Computed values

- acac adsorbed on Mo(111), acac: acetylacetonate: rev-vdW-DF2 (remark: this method missed its lab check) formation energy (against CH4(g), H2O(g) and H2(g)) 2.27 eV